DFT results

Formula  Symmetry  Case  Theory  Mean atomic volume [Å³ per atom]
LiMg$_2$AlTe$_4$  I$\bar{4}$2m, tetragonal  P = 1.5 GPa  SevenNet-0 (machine-learned potential)  31.1
Ru$_2$Pt$_3$  R$\bar{3}$m, rhombohedral  (0001)-plane biaxial strain: +2.4%  HSE  14.8
SrSiTeO$_6$  P$\bar{6}$c2, hexagonal  -  r²SCAN+D3(BJ)-ATM  12.7
RbScSbH  P3m1, trigonal  -  GGA-PBEsol  30.2